Au8In [I4/mmm] by r²SCAN → real part ε<sub>1</sub> of the complex permittivity for 633 nm light -12, absorptive part ε<sub>2</sub> of the complex permittivity for 633 nm light 3.6
SnAgCu<sub>2</sub> [Fm-3m] by r²SCAN → real part ε<sub>1</sub> of the complex permittivity for 633 nm light 2.7, absorptive part ε<sub>2</sub> of the complex permittivity for 633 nm light 22
CaMg6Al [Amm2] by r²SCAN → real part ε<sub>1</sub> of the complex permittivity for 633 nm light -25, absorptive part ε<sub>2</sub> of the complex permittivity for 633 nm light 12
Zn<sub>2</sub>Mg<sub>10</sub>La [Fmmm] by r²SCAN → real part ε<sub>1</sub> of the complex permittivity for 633 nm light -23, absorptive part ε<sub>2</sub> of the complex permittivity for 633 nm light 22